BEEF-vdW predicts that monoclinic CaO5TeZn (space group No. 15) (remark: doubtful: it includes the strain energy of another functional's geometry) has a formation energy of -1.75 eV per atom.
GAM gives rhombohedral In2Mg2SrZn2 (space group No. 166) (remark: doubtful: it includes the strain energy of another functional's geometry) a formation energy of 0.14 eV per atom.
MACE-MPA-0 (machine-learned potential) predicts that tetragonal Co2Ni2Pd (space group No. 139) has a formation energy of 0.05 eV per atom.
r2SCAN+rVV10 predicts that orthorhombic Hf2Ni4Si4Zr (space group No. 71) has a formation energy of -0.92 eV per atom.
GGA-PBEsol gives hexagonal Al3PdSi2Y3 (space group No. 189) a formation energy of -0.85 eV per atom.
r2SCAN-L predicts that monoclinic CSi3Sn (space group No. 8) (remark: doubtful: it includes the strain energy of another functional's geometry) has a formation energy of 0.37 eV per atom.
r2SCAN+SOC predicts that tetragonal IrPt4Sc5 (space group No. 123) (remark: doubtful: it includes the strain energy of another functional's geometry) has a formation energy of -1.26 eV per atom.
r²SCAN predicts that cubic Br6K2S (space group No. 225) has a formation energy of -1.01 eV per atom.
vdW-DF gives orthorhombic CuLaZr (space group No. 63) (remark: doubtful: it includes the strain energy of another functional's geometry) a formation energy of -0.05 eV per atom.
SevenNet-l3i5 (machine-learned potential) predicts that orthorhombic AlCr5 (space group No. 65) has a formation energy of -0.01 eV per atom.
r2SCAN+SOC predicts that Ba2Rh (space group P-3m1) (remark: doubtful: it includes the strain energy of another functional's geometry) has a formation energy of -0.18 eV per atom.
HSE predicts that tetragonal FePt4 (space group No. 87) (remark: doubtful: it includes the strain energy of another functional's geometry) has a formation energy of -0.31 eV per atom.
PET-OMat-S (machine-learned potential) gives orthorhombic As3Mn7P (space group No. 38) a formation energy of -0.26 eV per atom.
GGA-PBEsol gives SrPtAuSn2 (space group P4/nmm) a formation energy of -0.72 eV per atom.
r2SCAN+D3(BJ) gives a 2D sheet of orthorhombic GaInS2Se (space group No. 36) (1-layer slab) a formation energy of -0.78 eV per atom.
rSCAN gives orthorhombic Al4BaO7 (space group No. 31) (remark: doubtful: it includes the strain energy of another functional's geometry) a formation energy of -3.37 eV per atom.